Computed values

BiThO3(IO3) (space group Pc) by r2SCAN+D4 -> formation energy -1.9 eV/atom
IrSiTa6 (space group #200) by r²SCAN -> formation energy -0.4 eV/atom